First-principles data

| Compound | Symmetry | System | Functional | Remark | Surface energy σ [J m-2] |
|---|---|---|---|---|---|
| hexagonal SeTeY2 | P6_3/mmc, hexagonal | (11-20) surface, 8.2 Å film | DFT-HSE06 | doubtful: it includes the strain energy of another functional's geometry | 0.89 |
| GaAlNSb | Cc | (010) surface, 3.7 Å film | MACE-MPA-0 (machine-learned potential) | - | 0.23 |
| tetragonal CoV7 | I4/mmm, tetragonal | (100) surface, 6.2 Å film | MEAM (force field) | - | 2.50 |
| rhombohedral F3Ni | R-3, rhombohedral | (11-20) surface, 7.2 Å film | vdW-DF | doubtful: it includes the strain energy of another functional's geometry | 0.81 |